Simulation summary

1. pristine W(110), ordered monolayer of the phosphonic acid C12H24F3O3P (R-PO(OH)2 → RPO3H* + ½ H2, R = 12,12,12-trifluorododecyl), surface density 4.72 molecules per nm², 1 in each cell: rev-vdW-DF2 (remark: not checked against measurements) reaction energy per molecule relative to the uncoated surface and gas-phase molecules (negative = favorable) -3.81 eV, reaction energy per unit area relative to the uncoated surface and gas-phase molecules (negative = favorable) -18.0 eV/nm², work function of the surface without the monolayer 5.07 eV
2. pristine Cu(111), ordered monolayer of the phosphonic acid C6H2F5O3P (R-PO(OH)2 → RPO3H* + ½ H2, R = pentafluorophenyl), surface density 3.04 molecules per nm², 1 in each cell: BEEF-vdW on rev-vdW-DF2 geometries (remark: not checked against measurements) reaction energy per molecule relative to the uncoated surface and gas-phase molecules (negative = favorable) -1.26 eV, work function of the surface without the monolayer 4.97 eV
3. hydroxylated α-Al2O3(0001) surface with 15.3 bridging OH groups per nm², ordered monolayer of the aminosilane C15H35NSi (O-H* + R-SiMe2(NMe2) → O-SiMe2R* + HNMe2, R = undecyl), surface density 2.56 molecules per nm², 2 in each cell: optB88-vdW on rev-vdW-DF2 geometries (remark: not checked against measurements) reaction energy per molecule relative to the uncoated surface and gas-phase molecules (negative = favorable) -1.51 eV
4. clean (-111) surface of monoclinic HfO2, ordered monolayer of the phosphonic acid C11H23O3P (R-PO(OH)2 → RPO3H* + H*, R = undec-10-enyl, H* on a surface anion), surface density 4.58 molecules per nm², 2 in each cell: rev-vdW-DF2 (remark: not checked against measurements; a proton has passed between the heads, so the equation gives their average form) reaction energy per molecule relative to the uncoated surface and gas-phase molecules (negative = favorable) -3.34 eV, reaction energy per unit area relative to the uncoated surface and gas-phase molecules (negative = favorable) -15.3 eV/nm²
5. bare TiN(100), ordered monolayer of the phosphonic acid C12H11O3P (R-PO(OH)2 → RPO3H* + ½ H2, R = biphenyl-4-yl), 4.48 molecules per nm², 2 per cell: BEEF-vdW on rev-vdW-DF2 geometries (remark: not checked against measurements) reaction energy per molecule relative to the uncoated surface and gas-phase molecules (negative = favorable) -2.77 eV, work function of the surface without the monolayer 3.14 eV
6. pristine Mo(110), ordered monolayer of the thiol C18H38S (R-SH → RS* + ½ H2, R = octadecyl), surface density 4.09 molecules per nm², 2 in each cell: rev-vdW-DF2 (remark: not checked against measurements) reaction energy per molecule relative to the uncoated surface and gas-phase molecules (negative = favorable) -3.95 eV, reaction energy per unit area relative to the uncoated surface and gas-phase molecules (negative = favorable) -16.1 eV/nm², work function of the surface without the monolayer 4.83 eV